| formula | system | method | remark | C 1s BE (vs. E_vac of the adsorbate-free surface, one-point calibration to experiment) [eV] |
|---|---|---|---|---|
| α-cristobalite SiO2(101) surface with 2.4 OSi(CH3)3 and 2.4 OH groups per nm² | C atom (in a molecule with no bond to the surface; bonded to 3 H and C; 2.2 Å above the adsorbate-free surface's top heavy atom) of intact adsorbed Hf(MeCp)2Me(OMe), surface coverage 0.61 nm⁻² | PBEsol ΔSCF on r2SCAN+rVV10 geometries | its lab check passed, but had no case like this; one of several forms of this termination | 289.64 |